First-principles data

r2SCAN+rVV10 gives TaPtAl (space group Imma) a density of states within about 0.2 eV of the Fermi energy of 0.511 states/eV per atom. PET-MAD-S 1.6 (machine-learned potential) predicts that Sr2Ag3Al (space group Cm) has a formation energy per atom of -0.28 eV/atom. r²SCAN gives Cu3Pt (space group I4/mmm) an e-ph resistivity at 300 K (I ∥ ab) of 2.884 μΩ-cm, a phonon-induced electrical resistivity in the c direction at 300 K of 2.562 μΩ-cm, a λ of 0.107 and a conduction-electron mean free path at 300 K of 36.04 nm. As measured, Cu3Pt (Fm-3m) has a resistivity of 1.8 μΩ cm (298 K, disordered, phonon part only). RPA@r2SCAN gives YZrAs2 (space group R-3m) a formation energy per atom of -1.46 eV/atom. rVV10 predicts that Cu2SiO3 (space group Cmc21) (+1.6% biaxial strain in the (100) plane, other dimensions held) has a ΔE vs. the undeformed cell of 6.978 meV/atom and a mean in-plane stress (negative in compression) of 5.178 GPa. SevenNet-l3i5 (machine-learned potential) gives Ca2N2S (space group C2/c) (+1.6% uniaxial strain along [010], other dimensions held) a lowest Γ-point phonon frequency excluding acoustic modes (imaginary reported as negative) of 109.9 1/cm. r²SCAN gives In6As5N (space group P31m) a unit cell dimension a of 7.229 Å, a unit-cell edge length c of 6.846 Å, a D_calc of 5.775 g/cm3, an average distance from each atom to its closest neighbor of 2.442 Å, a min. As–1NN distance of 2.600 Å and a maximum first-shell bond length around arsenic of 2.694 Å. PET-MAD-S 1.6 (machine-learned potential) gives Ba4AgAu3Sb4 (space group C2) an incompressibility of 47 GPa. GGA-PBEsol predicts that MgBiO3 (space group R-3) has a formation energy per atom of -1.67 eV/atom. PET-MAD-S 1.6 (machine-learned potential) gives Zn4S3Se (space group I4/mmm) (remark: without LO-TO splitting) a top zone-centre optical mode of 290 1/cm. SevenNet-0 (machine-learned potential) gives SnSi3 (space group Cm) (+3% biaxial strain in the (001) plane) a cell volume per atom of 24.2 Å3/atom. r²SCAN gives TiV3Mo2C3 (space group P3m1) a D_calc of 6.783 g/cm3, an average distance from each atom to its closest neighbor of 2.062 Å, a unit cell dimension a of 2.959 Å, a unit-cell edge length c of 13.84 Å and an average distance from the V site to its 3 nearest neighbors of 2.032 Å.